SevenNet-0 (machine-learned potential) run on α-Sn (space group Fd-3m), (001) surface, 11.4 Å film, hydrogen-capped finished: excess energy per unit surface area vs. the bulk and free H2 molecules = 0.691 J m-2
GGA-PBEsol run on orthorhombic tridymite (SiO2) (space group C222_1) finished: theoretical band gap = 5.5 eV; vs observed: SiO2 (quartz, P3121): band gap 9.0 eV (approximate)
r2SCAN+D3(BJ) run on monoclinic TaSn3Se8 (space group C2/m), atomically thin sheet, 2 monolayers (remark: doubtful: the cells may differ in a second way, such as a distortion that only some of them made, so their differences needn't come from the stated change) finished: cleavage energy = 0.3 J m-2
MACE-MPA-0 (machine-learned potential) run on hexagonal KMo2AgC2 (space group P-6m2), substitutional Pt on the Ag site, site fraction 1/4 finished: energy of substitution = -1.0 eV